## Sc6TeSSe in Cm, No. 8
PET-MAD-S 1.6 (machine-learned potential) results
Voigt–Reuss–Hill shear modulus: 39.14 GPa
Hill Young's modulus E_H: 99.19 GPa
Γ-point frequency of the computational cell's topmost phonon branch: 289.9 cm-1
ΔE_mix vs. C2/m Sc6Te2Se and C2/m Sc6S2Se: 9.406 meV/atom
Poisson's ratio ν_H in the Hill approximation: 0.267
longitudinal sound velocity v_l (polycrystalline): 5.284 km s⁻¹

## InGaAs2 in Cmmm
r2SCAN results
Voigt–Reuss–Hill shear modulus: 25.11 GPa
Hill Young's modulus E_H: 65.94 GPa
Poisson's ratio ν_H in the Hill approximation: 0.313
empirical Vickers hardness estimate: 3.792 GPa
longitudinal sound velocity v_l (polycrystalline): 4.222 km s⁻¹
polycrystalline shear wave velocity: 2.204 km s⁻¹

## MoHf2Si2 in P4/mbm, No. 127
MACE-MPA-0 (machine-learned potential) results
Voigt–Reuss–Hill shear modulus: 96.21 GPa
Hill Young's modulus E_H: 244.3 GPa
elastic stiffness constant C11: 274.7 GPa
elastic stiffness constant C12: 171.9 GPa
elastic stiffness constant C13: 117.8 GPa
elastic stiffness constant C33: 242.3 GPa

## TeAsCl in P63mc, No. 186
PET-OMat-S+D3(BJ) (machine-learned potential) results
Voigt–Reuss–Hill shear modulus: 17.59 GPa
Hill Young's modulus E_H: 43.65 GPa
elastic stiffness constant C11: 67.55 GPa
elastic stiffness constant C12: 21.38 GPa
elastic stiffness constant C13: 13.31 GPa
elastic stiffness constant C33: 36.15 GPa

## Zr3Pt2PdZn3 in P-62m
MACE-MPA-0 (machine-learned potential) results
Voigt–Reuss–Hill shear modulus: 37.56 GPa
Hill Young's modulus E_H: 102.5 GPa
elastic stiffness constant C11: 172.8 GPa
elastic stiffness constant C12: 96.67 GPa
elastic stiffness constant C13: 111.9 GPa
elastic stiffness constant C33: 148.5 GPa

## NiBeMg5O8 in Immm, No. 71
r2SCAN results
Voigt–Reuss–Hill shear modulus: 105.6 GPa
Hill Young's modulus E_H: 259.5 GPa
Poisson's ratio ν_H in the Hill approximation: 0.229
longitudinal sound velocity v_l (polycrystalline): 8.841 km s⁻¹
polycrystalline shear wave velocity: 5.245 km s⁻¹
θ_D from elastic constants: 826.8 K

## Cd2Mg2S3Se in Cm, No. 8
PBEsol results
Voigt–Reuss–Hill shear modulus: 16.45 GPa
Hill Young's modulus E_H: 44.97 GPa
Poisson's ratio ν_H in the Hill approximation: 0.366
longitudinal sound velocity v_l (polycrystalline): 4.526 km s⁻¹
polycrystalline shear wave velocity: 2.078 km s⁻¹

## Na10AsPO8Te2 in P-4m2, No. 115
MACE-MPA-0+D3(BJ) (machine-learned potential) results
Voigt–Reuss–Hill shear modulus: 16.07 GPa
Hill Young's modulus E_H: 41.74 GPa
Γ-point frequency of the computational cell's topmost phonon branch: 1008 cm-1
ΔE_mix vs. P4/nmm Na5PO4Te and P4/nmm Na5AsO4Te: 0.561 meV/atom
Poisson's ratio ν_H in the Hill approximation: 0.298
longitudinal sound velocity v_l (polycrystalline): 4.431 km s⁻¹

## BiAlCdTe in Cm, No. 8
r2SCAN results
Voigt–Reuss–Hill shear modulus: 19.76 GPa
Hill Young's modulus E_H: 51.26 GPa
Poisson's ratio ν_H in the Hill approximation: 0.297
longitudinal sound velocity v_l (polycrystalline): 3.410 km s⁻¹
polycrystalline shear wave velocity: 1.832 km s⁻¹
θ_D from elastic constants: 188.8 K

## CsTl2NbTe2Se2 in Fmm2
PET-OMat-S (machine-learned potential) results
Voigt–Reuss–Hill shear modulus: 6.28 GPa
Hill Young's modulus E_H: 16.46 GPa
Γ-point frequency of the computational cell's topmost phonon branch: 306.7 cm-1
ΔE_mix vs. I-42m CsTl2NbTe4 and I-42m CsTl2NbSe4: -19.20 meV/atom
Poisson's ratio ν_H in the Hill approximation: 0.311
longitudinal sound velocity v_l (polycrystalline): 2.016 km s⁻¹

## CsRb4F5 in C2/m
PET-MAD-S 1.6 (machine-learned potential) results
Voigt–Reuss–Hill shear modulus: 11.85 GPa
Hill Young's modulus E_H: 31.27 GPa
Poisson's ratio ν_H in the Hill approximation: 0.319
longitudinal sound velocity v_l (polycrystalline): 3.309 km s⁻¹
polycrystalline shear wave velocity: 1.705 km s⁻¹
θ_D from elastic constants: 199.3 K

## Al5Mn in P6322, No. 182
PET-OMat-S (machine-learned potential) results
Voigt–Reuss–Hill shear modulus: 64.25 GPa
Hill Young's modulus E_H: 158.3 GPa
elastic stiffness constant C11: 179.5 GPa
elastic stiffness constant C12: 52.96 GPa
elastic stiffness constant C13: 57.37 GPa
elastic stiffness constant C33: 192.8 GPa